When N_Ge at a Ge dangling-bond site backed by three Ge atoms near the Ge(001)/GeO2 interface (depth in Ge = 1.5 Å, relative to interface 2) is calculated with HSE06 (remark: one site in one model; not checked against measurements), the passivation reaction energy (negative if exothermic) exchanging atoms with N2 molecules and Ge (Fermi level at mid-gap of Ge) is 0.08 eV.